When SrAu5Zn (I-4m2) is calculated with r2SCAN+SOC (remark: doubtful: it includes the strain energy of another functional's geometry), the formation energy per atom is -0.5 eV/atom.

We ran N12 on Sn3ZnMg4 (P4/mmm, #123) (remark: doubtful: it includes the strain energy of another functional's geometry) and found that its formation energy per atom is -0.1 eV/atom.

When InLa5Se4 (I4/m, #87) is calculated with r²SCAN, the formation energy per atom is -1.9 eV/atom.

When RhFeBaAs2 (I-4m2, #119) is calculated with HSE06 (remark: doubtful: it includes the strain energy of another functional's geometry), the formation energy per atom is -0.5 eV/atom.

We ran LDA on GaInSb2 (Pmc21, #26) (remark: doubtful: it includes the strain energy of another functional's geometry) and found that its formation energy per atom is -0.1 eV/atom.

We ran PBEsol on Pt12SiGe3 (Cm, #8) and found that its formation energy per atom is -0.4 eV/atom.

When Al5Cu3Co (I-4m2, #119) is calculated with HSE06 (remark: doubtful: it includes the strain energy of another functional's geometry), the formation energy per atom is 0.0 eV/atom.

When Pt2Nb3Ta3 (R32, #155) is calculated with HSE06 (remark: doubtful: it includes the strain energy of another functional's geometry), the formation energy per atom is -0.5 eV/atom.

We ran r²SCAN on W3Mo2Si10 (I4/mmm) and found that its formation energy per atom is -0.4 eV/atom.

We ran LDA on Co5MoCr2 (Cmmm, #65) (remark: doubtful: it includes the strain energy of another functional's geometry) and found that its formation energy per atom is 0.1 eV/atom.

When LiC2HO2 (P-1, #2) is calculated with vdW-DF-C09 (remark: doubtful: it includes the strain energy of another functional's geometry), the formation energy per atom is -1.0 eV/atom.

When CuRhHf4 (P4/mmm, #123) is calculated with r2SCAN+SOC (remark: doubtful: it includes the strain energy of another functional's geometry), the formation energy per atom is -0.4 eV/atom.

When InRuLa (P-62m, #189) is calculated with PET-OMAD-S (machine-learned potential), the formation energy per atom is -0.3 eV/atom.

When GaTi6N (R-3, #148) is calculated with LDA (remark: doubtful: it includes the strain energy of another functional's geometry), the formation energy per atom is -0.7 eV/atom.

We ran r²SCAN on Ga7Zn2Ca2Sr (R-3m, #166) and found that its formation energy per atom is -0.4 eV/atom.

We ran r²SCAN on HfZnO3 (R-3, #148) and found that its formation energy per atom is -2.8 eV/atom.

We ran PET-OMAD-S (machine-learned potential) on Cu10Al3ZnGa2 (Amm2) (remark: doubtful: it relaxed to a cell whose proportions differ from the given one's by over 8%) and found that its formation energy per atom is -0.2 eV/atom.

When AlAg2Sc2 (Cmmm, #65) is calculated with OFR2 (remark: doubtful: it includes the strain energy of another functional's geometry), the formation energy per atom is -0.3 eV/atom.

When a sheet of SiSbTe3 (R-3) (1 layer) is calculated with PET-MAD-S 1.6 (machine-learned potential) (remark: doubtful: it includes the strain energy of another functional's geometry), the formation energy per atom is -0.2 eV/atom.

We ran SevenNet-0 (machine-learned potential) on TiV3Mo4Pd4 (I4mm) and found that its formation energy per atom is -0.3 eV/atom.

When RhAgRb2Cl6 (P-3m1, #164) is calculated with LDA (remark: doubtful: it includes the strain energy of another functional's geometry), the formation energy per atom is -1.4 eV/atom.

When HfZrSbAs (P-6m2) is calculated with PET-OMat-S (machine-learned potential), the formation energy per atom is -0.9 eV/atom.

When Zn4Te3Se (I4mm) is calculated with r2SCAN+rVV10+SOC, the formation energy per atom is -0.4 eV/atom.

We ran r2SCAN+rVV10 on CoCr2Te4 (C2/m) (remark: doubtful: it includes the strain energy of another functional's geometry) and found that its formation energy per atom is -0.3 eV/atom.

When InAgSTe (Cc, #9) is calculated with r²SCAN, the formation energy per atom is -0.5 eV/atom.

We ran PBEsol on Ir3CoRh4Mn4Si4 (P-43m, #215) and found that its formation energy per atom is -0.5 eV/atom.

When Zn2Ca2Sr (I4/mmm, #139) is calculated with TM (remark: doubtful: it includes the strain energy of another functional's geometry), the formation energy per atom is 0.0 eV/atom.

We ran HSE06 on Hg8SeTe7 (P-42m, #111) (remark: doubtful: it includes the strain energy of another functional's geometry) and found that its formation energy per atom is -0.3 eV/atom.

We ran SOGGA on Al5Co2 (P63/mmc, #194) and found that its formation energy per atom is -0.5 eV/atom. Experiment gives it a formation enthalpy of -294 kJ/mol (ε).

When InRh2Pu2 (P4/mbm, #127) is calculated with PET-OMat-S (machine-learned potential), the formation energy per atom is -0.6 eV/atom.

We ran HSE06 on Al2Ru5Ta2Ti (P4/mmm, #123) and found that its formation energy per atom is -0.9 eV/atom.

When CdBeSe2 (I-42d, #122) is calculated with vdW-DF-cx (remark: doubtful: it includes the strain energy of another functional's geometry), the formation energy per atom is -0.7 eV/atom.